Computed values

Within r2SCAN, Cr4ZrSe8 (P-3m1) (+2.25% biaxial strain in the (0001) plane) is found to have a net spin moment of 0.9 μB per atom.
Ag3CuRu2 (Amm2) (-1.5% biaxial strain in the (001) plane) was studied in PBEsol, where its net spin moment equals 0.0 μB per atom.
Ni12MgSi3 (P4/mmm) was studied in PBEsol+SOC, where its net spin moment equals 0.1 μB per atom.
Within MS0, Fe4ZnGaN2 (P-6m2) is found to have a net spin moment of 0.9 μB per atom.
CuZn7O8 (#123) was studied in r2SCAN, where its net spin moment equals 0.1 μB per atom.
ZnCoC4N4Se4 (I-4) was studied in LDA, where its net spin moment equals 0.2 μB per atom.
MgVF6 (P4/mmm) (P4/mmm order with 33% unlike pairs) was studied in MVS, where its net spin moment equals 0.1 μB per atom.
Within HSE03, Sn6Mn5 (#71) (remark: not the ground state) is found to have a net spin moment of 1.7 μB per atom.
Within v2-sregTM, Ni7PtCoFe3 (#47) is found to have a net spin moment of 1.3 μB per atom.
Within LDA+U, InFeB2O6 (R-3) (spins 120° spiral) is found to have a net spin moment of 0.0 μB per atom.
Within MS1, Cr4MoN3 (P63/mmc) (remark: not the ground state) is found to have a net spin moment of 1.2 μB per atom.
Within PBEsol+SOC, Cu3Co (#63) (FM configuration) (remark: doubtful) is found to have a net spin moment of 0.4 μB per atom.
Within PBEsol, Rb3MnCl5 (I4/mcm) (on the lattice of Cs3MnCl5) is found to have a net spin moment of 0.6 μB per atom.
Within HSE06, FeCrB4 (#191) (remark: doubtful: it relaxed to a cell whose proportions differ from the given one's by over 8%) is found to have a net spin moment of 1.0 μB per atom.
Within AM05, PtCoMnMg (#111) ((100)-plane biaxial strain: +2%) is found to have a net spin moment of 1.2 μB per atom.
Within PBEsol, Pt7Mn (#139) (uniaxial strain ∥ [001]: +2.25%) is found to have a net spin moment of 0.0 μB per atom.
Within LDA, UNi2Ge2 (I4/mmm) (+2% biaxial strain in the (100) plane) is found to have a net spin moment of 0.0 μB per atom.
Within LDA, GaFe2C (#194) (remark: not the ground state) is found to have a net spin moment of 0.4 μB per atom.
Within r2SCAN, PtTbP (#216) is found to have a net spin moment of 2.0 μB per atom.
H4MnAs3NS6 (#146) was studied in HISS, where its net spin moment equals 0.3 μB per atom.
Within optB86b-vdW+U+SOC, PbFCl-type GdOCl (uniaxial strain ∥ [001]: -3%) is found to have a net spin moment of 2.3 μB per atom.
Within vdW-DF-cx, PdCo7 (#187) is found to have a net spin moment of 1.5 μB per atom.
Within TM, NbNi7 (Fm-3m) (on the lattice of NbRh7) is found to have a net spin moment of 0.3 μB per atom.
Within PBEsol+SOC, AuCu2Fe (#166) (lattice fixed to that of FePd2Au) is found to have a net spin moment of 0.7 μB per atom.
Within PBEsol, Zn3Pt2Ce (#191) (biaxially strained by -3% in the (0001) plane, cell otherwise fixed) (remark: doubtful) is found to have a net spin moment of 0.0 μB per atom.
Within N12, CrAlCa2F10 (#2) is found to have a net spin moment of 0.2 μB per atom.
Within PBEsol, Sr2FeNbO6 (C2/m) (+2.4% uniaxial strain along [010], other dimensions held) (remark: not the ground state) is found to have a net spin moment of 0.5 μB per atom.
Within MS2, NbFePb2O6 (#225) (remark: not the ground state) is found to have a net spin moment of 0.1 μB per atom.
Hf2VSSe5 (#8) was studied in HSE06+D3(BJ), where its net spin moment equals 0.2 μB per atom.
Within r2SCAN, Hf2CuCeN4 (#63) (biaxially strained by +2.4% in the (001) plane, cell otherwise fixed) (remark: doubtful: the cell isn't fully relaxed) is found to have a net spin moment of 0.1 μB per atom.
Within BLYP, Co5Fe (Cmmm) is found to have a net spin moment of 1.8 μB per atom.
Within PBEsol, FeCo2Ga3 (P4/mmm) (+3% biaxial strain in the (001) plane) is found to have a net spin moment of 0.0 μB per atom.